DFT results

[r2SCAN] Zn4SSeTe2 (R3m): mean electron effective mass = 0.15 electron masses
[PBEsol] HInS2 (R3m): mean electron effective mass = 0.20 electron masses
[MVS] tetragonal LiCuSc2S4 (No. 121): mean electron effective mass = 1.36 electron masses
[rev-vdW-DF2] Sn2Ge2SSe3 (Pm): mean electron effective mass = 0.35 electron masses
[PBEsol] AlIn2B2As5 (Cm) (remark: doubtful: the gap is so narrow that the bands may be inverted): mean electron effective mass = 0.17 electron masses
[LDA] Zn2Cd2SeS2Te (Cm): mean electron effective mass = 0.09 electron masses
[EV93] orthorhombic BaN6 (No. 70): mean electron effective mass = 0.94 electron masses
[PBEsol] rhombohedral SrPdCl6 (No. 166) (remark: doubtful): mean electron effective mass = 0.31 electron masses
[r2SCAN] rhombohedral Na2PbSnCl6 (No. 146): mean electron effective mass = 1.13 electron masses
[r2SCAN] Ba4Te3O (Pm-3m): mean electron effective mass = 0.39 electron masses
[r2SCAN] orthorhombic GaAl2P2N (No. 44): mean electron effective mass = 0.26 electron masses
[r2SCAN] ScGaCu2O4 (P-3m1), 1 + 1 superlattice: mean electron effective mass = 0.49 electron masses